| Compound | Space group | Case | Functional | Remark | Result |
|---|---|---|---|---|---|
| o-hafnium(IV) oxide | Pca21 | complex of interstitial O and a Zr-for-Hf substitution, charge +1, spin 1/2, about C1 symmetry, nucleus: O with 3 Hf at 2.06 to 2.15 Å, 2.54 Å from the atom with the most spin | DD-PBE0 on HSE06 geometries | this charge is never the stable one; the electron may be partly the host's own | isotropic ¹⁷O hyperfine constant A_iso -8.25 MHz; anisotropic ¹⁷O hyperfine coupling constant b (A∥ = a + 2b) -6.56 MHz; ¹⁷O quadrupole coupling constant 2.44 MHz; Voronoi spin population of the atom 0.037 electrons |
| ordered Hf0.5Zr0.5O2 | Pc | complex of the O vacancy and a Si-for-Hf substitution, polar orthorhombic phase, Hf and Zr in alternate (001) planes, charge -1, spin 1/2, on the O site with 2 Hf and 1 Zr at a mean 2.11 Å, about C1 symmetry, nucleus: O with 1 Hf at 2.02 Å and 2 Zr at 2.03 to 2.10 Å, 3.1 Å from the atom with the most spin | r2SCAN on HSE06 geometries | in a test radical the isotropic part was over 25% off the all-electron value | isotropic ¹⁷O hyperfine constant A_iso -12.6 MHz; anisotropic ¹⁷O hyperfine coupling constant b (A∥ = a + 2b) -1.36 MHz |
| α-Al2O3 | R-3c | Zn on Al's site next to Zr on Al's site, charge +1, spin 1/2, about C1 symmetry, nucleus: O with 3 Al at 1.86 to 2.02 Å, with the most spin | r2SCAN on HSE06 geometries | in a test radical the isotropic part was over 25% off the all-electron value | isotropic ¹⁷O hyperfine constant A_iso -76.4 MHz; anisotropic ¹⁷O hyperfine coupling constant b (A∥ = a + 2b) -91.2 MHz |
| m-zirconium(IV) oxide | - | Sc-for-Zr substitution, charge 0, spin 1/2, about C1 symmetry, nucleus: O with 3 Zr at 2.04 to 2.18 Å, 2.82 Å from the atom with the most spin | PBEsol on HSE06 geometries | a lower, rearranged state exists | isotropic ¹⁷O hyperfine constant A_iso -4.10 MHz; anisotropic ¹⁷O hyperfine coupling constant b (A∥ = a + 2b) -10.4 MHz; ¹⁷O quadrupole coupling constant -1.23 MHz; Voronoi spin population of the atom 0.067 electrons |
| HfSiO4 | I41/amd | Al on Si's site next to Al on Si's site, charge -1, spin 1/2, about Cs symmetry, nucleus: O with 1 Si at 1.63 Å and 2 Hf at 2.11 to 2.30 Å, 2.79 Å from the atom with the most spin, mean of 2 alike | r2SCAN on HSE06 geometries | this charge is never the stable one; in a test radical the isotropic part was over 25% off the all-electron value | isotropic ¹⁷O hyperfine constant A_iso -5.37 MHz; anisotropic ¹⁷O hyperfine coupling constant b (A∥ = a + 2b) -6.07 MHz |
| magnesium monoxide | - | complex of the O vacancy and a N-for-O substitution, charge 0, spin 1/2, about C2v symmetry, nucleus: O with 6 Mg at 2.08 to 2.14 Å, 2.08 Å from the atom with the most spin, mean of 2 alike | HSE | - | isotropic ¹⁷O hyperfine constant A_iso -14.6 MHz; anisotropic ¹⁷O hyperfine coupling constant b (A∥ = a + 2b) -2.79 MHz; ¹⁷O quadrupole coupling constant -0.56 MHz; EFG asymmetry (Vxx − Vyy)/Vzz 0.72; Voronoi spin population of the atom 0.018 electrons; PAW-sphere s spin population of the atom 0.002 electrons |